First-principles data

Q: What does DFT-r2SCAN give for β-SrCN2?
A: The band gap's slope at 300 K (by thermal expansion) is -0.11 meV/K, the band gap's zero point shift (by thermal expansion) is -18 meV and the band gap's shift at 300 K (by thermal expansion) is -40 meV.

Q: What does DFT-r2SCAN give for CaCu2S2 (space group P-3m1, no. 164)?
A: The band gap's slope at 300 K (by vibrations at a fixed lattice) is -0.09 meV/K, the band gap's zero point shift (by vibrations at a fixed lattice) is -66 meV and the band gap's shift at 300 K (by vibrations at a fixed lattice) is -68 meV.

Task: estimate the DFT-r2SCAN result for Sr2SnS4 (space group Ama2, no. 40).
Answer: band gap's slope at 300 K -1.36 meV/K, band gap's zero point shift -258 meV, band gap's shift at 300 K -540 meV, band gap's change from 0 to 300 K -282 meV and mean electronic permittivity 4.80

Task: estimate the DFT-r2SCAN result for Ti3O3N2 (space group Cmcm, no. 63).
Answer: band gap's slope at 300 K -0.03 meV/K, band gap's zero point shift -253 meV, band gap's shift at 300 K -245 meV, band gap's change from 0 to 300 K 8 meV and mean electronic permittivity 7.70

Task: estimate the DFT-r2SCAN result for AuGeAs (space group C2, no. 5).
Answer: band gap's slope at 300 K (by thermal expansion) -0.04 meV/K, band gap's zero point shift (by thermal expansion) -12 meV and band gap's shift at 300 K (by thermal expansion) -16 meV

Q: What does DFT-r2SCAN give for monoclinic Cu2GeS3?
A: The band gap's slope at 300 K (by vibrations at a fixed lattice) is -0.12 meV/K, the band gap's zero point shift (by vibrations at a fixed lattice) is -44 meV and the band gap's shift at 300 K (by vibrations at a fixed lattice) is -61 meV.

Task: estimate the DFT-r2SCAN result for In3AlSb4 (space group P-43m, no. 215).
Answer: band gap's slope at 300 K (by vibrations at a fixed lattice) -0.22 meV/K, band gap's zero point shift (by vibrations at a fixed lattice) -21 meV and band gap's shift at 300 K (by vibrations at a fixed lattice) -73 meV

Q: What does DFT-r2SCAN give for α-ZnP2 (space group P43212, no. 96)?
A: The band gap's slope at 300 K is -0.34 meV/K, the band gap's zero point shift is -79 meV, the band gap's shift at 300 K is -142 meV, the band gap's change from 0 to 300 K is -63 meV and the mean electronic permittivity is 9.00.

Task: estimate the DFT-r2SCAN result for CdAlAsSe (space group R3m, no. 160).
Answer: band gap's slope at 300 K -0.48 meV/K, band gap's zero point shift -85 meV, band gap's shift at 300 K -186 meV, band gap's change from 0 to 300 K -101 meV and mean electronic permittivity 7.40

Task: estimate the DFT-r2SCAN result for GeS2 (space group I-42d, no. 122).
Answer: band gap's slope at 300 K -0.94 meV/K, band gap's zero point shift -227 meV, band gap's shift at 300 K -392 meV, band gap's change from 0 to 300 K -165 meV and mean electronic permittivity 5.30

Q: What does DFT-r2SCAN give for CaF2 (space group Fm-3m, no. 225)?
A: The band gap's slope at 300 K (by thermal expansion) is -0.35 meV/K, the band gap's zero point shift (by thermal expansion) is -70 meV and the band gap's shift at 300 K (by thermal expansion) is -135 meV.

Task: estimate the DFT-r2SCAN result for SrGa2Se4 (space group Cccm, no. 66).
Answer: band gap's slope at 300 K (by thermal expansion) 0.06 meV/K, band gap's zero point shift (by thermal expansion) 4 meV and band gap's shift at 300 K (by thermal expansion) 18 meV

Q: What does DFT-r2SCAN give for AgCu2PS4 (space group Pmn21, no. 31)?
A: The band gap's slope at 300 K (by thermal expansion) is -0.16 meV/K, the band gap's zero point shift (by thermal expansion) is -32 meV and the band gap's shift at 300 K (by thermal expansion) is -62 meV.

Q: What does DFT-r2SCAN give for Y3InO6 (space group R-3, no. 148)?
A: The band gap's slope at 300 K (by vibrations at a fixed lattice) is -0.60 meV/K, the band gap's zero point shift (by vibrations at a fixed lattice) is -457 meV and the band gap's shift at 300 K (by vibrations at a fixed lattice) is -549 meV.

Q: What does DFT-r2SCAN give for chalcopyrite CuAlTe2?
A: The band gap's slope at 300 K is -0.48 meV/K, the band gap's zero point shift is -69 meV, the band gap's shift at 300 K is -170 meV, the band gap's change from 0 to 300 K is -101 meV and the mean electronic permittivity is 8.60.

Q: What does DFT-r2SCAN give for MgZn7O8 (space group Cm, no. 8)?
A: The band gap's slope at 300 K is -0.37 meV/K, the band gap's zero point shift is -262 meV, the band gap's shift at 300 K is -318 meV, the band gap's change from 0 to 300 K is -56 meV and the mean electronic permittivity is 4.10.

Q: What does DFT-r2SCAN give for Cu2InGaS4 (space group I-4, no. 82)?
A: The band gap's slope at 300 K (by vibrations at a fixed lattice) is -0.13 meV/K, the band gap's zero point shift (by vibrations at a fixed lattice) is -51 meV and the band gap's shift at 300 K (by vibrations at a fixed lattice) is -72 meV.

Q: What does DFT-r2SCAN give for NiAs-type BaO?
A: The band gap's slope at 300 K (by vibrations at a fixed lattice) is -0.25 meV/K, the band gap's zero point shift (by vibrations at a fixed lattice) is -270 meV and the band gap's shift at 300 K (by vibrations at a fixed lattice) is -283 meV.

Q: What does DFT-r2SCAN give for BaP4Te2 (space group Pnma, no. 62)?
A: The band gap's slope at 300 K (by thermal expansion) is 0.25 meV/K, the band gap's zero point shift (by thermal expansion) is 13 meV and the band gap's shift at 300 K (by thermal expansion) is 80 meV.

Task: estimate the DFT-r2SCAN result for Ag2BeGeS4 (space group I-4, no. 82).
Answer: band gap's slope at 300 K (by vibrations at a fixed lattice) -0.37 meV/K, band gap's zero point shift (by vibrations at a fixed lattice) -118 meV and band gap's shift at 300 K (by vibrations at a fixed lattice) -176 meV

Task: estimate the DFT-r2SCAN result for Hf(AsO4)F (space group C2/m, no. 12).
Answer: band gap's slope at 300 K (by vibrations at a fixed lattice) -1.77 meV/K, band gap's zero point shift (by vibrations at a fixed lattice) -940 meV and band gap's shift at 300 K (by vibrations at a fixed lattice) -1262 meV

Q: What does DFT-r2SCAN give for zinc-blende CdS?
A: The band gap's slope at 300 K is -0.47 meV/K, the band gap's zero point shift is -96 meV, the band gap's shift at 300 K is -196 meV, the band gap's change from 0 to 300 K is -100 meV and the mean electronic permittivity is 5.50.
Experimentally, CdS (F-43m) has an electronic permittivity of 5.27 (zincblende).

Q: What does DFT-r2SCAN give for InGa3O6 (space group Cm, no. 8)?
A: The band gap's slope at 300 K (by thermal expansion) is -0.08 meV/K, the band gap's zero point shift (by thermal expansion) is -21 meV and the band gap's shift at 300 K (by thermal expansion) is -36 meV.

Q: What does DFT-r2SCAN give for orthorhombic BaCu2Se2?
A: The band gap's slope at 300 K is -0.17 meV/K, the band gap's zero point shift is -50 meV, the band gap's shift at 300 K is -81 meV, the band gap's change from 0 to 300 K is -31 meV and the mean electronic permittivity is 9.00.